DFT results

GGA-PBEsol gives tetragonal K2Na2PoTe (P4/nmm) a V/N of 35.3 Å³ per atom.
EAM (force field) gives tetragonal MoPt5Cu4 (P4/mmm) (-2% equibiaxial strain in (001)) a V/N of 13.3 Å³ per atom.
SevenNet-0 (machine-learned potential) predicts that tetragonal Sr4Bi2O (I4/mmm) has a V/N of 32.2 Å³ per atom.
r²SCAN gives orthorhombic Nb3Ru5Ni4 (Pmmm) (-3% equibiaxial strain in (100)) a V/N of 13.0 Å³ per atom.